Calculations on a D022-TiGa3(112) slab in I4/mmm, No. 139 with r²SCAN yield an electron work function of 4.14 eV.
With r²SCAN, we obtain for the (112) surface of Nb5Si3 in I4/mcm an electron work function of 3.66 eV.
Calculations on the (100) surface of Hf2Co in I4/mcm with r²SCAN yield an electron work function of 3.81 eV.
Calculations on a LiSn2Te3(0001) slab in P-3m1, No. 164 with r²SCAN+rVV10 yield an electron work function of 3.84 eV.
With r²SCAN, we obtain for a SrAg2Si2(112) slab in I4/mmm, No. 139 an electron work function of 3.92 eV.
Calculations on the (210) surface of V6CoNi in Pm-3 (no spin) with r²SCAN yield an electron work function of 4.23 eV.
With r²SCAN+rVV10, we obtain for the (021) surface of MgNiIn4 in Cmcm (no spin) an electron work function of 3.92 eV.
Calculations on a FeCo2B(001) slab in Pnma, No. 62 with r²SCAN yield an electron work function of 4.57 eV.